r2SCAN+rVV10//rev-vdW-DF2 gives rutile-type vanadium(II) fluoride (remark: not checked against measurements; has imaginary modes; open d shells are described poorly without a U) a formation energy of -3.08 eV/atom. RPBE//rev-vdW-DF2 gives Pt6Si5 in P21/m a formation energy of -0.66 eV/atom. rev-vdW-DF2 gives Ta4N5 in I4/m (remark: not checked against measurements) a formation energy of -1.24 eV/atom. optB88-vdW//rev-vdW-DF2 predicts that ruthenium(III) bromide in P63/mcm (remark: not checked against measurements; has imaginary modes; open d shells are described poorly without a U) has a formation energy (from solid Ru and Br₂ gas) of -0.60 eV/atom.